Calculated properties

## alpha-alumina, Si incorporated on the Al sublattice, charge 0, spin 1/2, about C3 symmetry, nucleus: Al with 6 O at 1.80 to 1.98 Å, 3.7 Å from the atom with the most spin, mean of 3 alike
PBEsol on HSE06 geometries results
remark: this charge is never the stable one; the isotropic part lacks core polarization
isotropic ²⁷Al hyperfine coupling a: 17.7 MHz
axial ²⁷Al hyperfine coupling b (A∥ = a + 2b): 0.84 MHz

## wurtzite aluminum nitride (P63mc), C incorporated on the N sublattice, charge 0, spin 1/2, about Cs symmetry, nucleus: Al with 4 N at 1.89 to 1.91 Å, 2.98 Å from the atom with the most spin
HSE06 results
remark: the isotropic part lacks core polarization
isotropic ²⁷Al hyperfine coupling a: 3.87 MHz
axial ²⁷Al hyperfine coupling b (A∥ = a + 2b): 0.35 MHz